Crystal	Functional	Remark	Activation barrier from the adsorbed reactant [eV]
reaction MoCp(CO)(NO)* → Mo(CO)(NO)* + (Cp)* on Mo(111)	optB88-vdW//rev-vdW-DF2	the same calculation in rev-vdW-DF2 missed its lab check; DFT didn't follow the whole path	1.22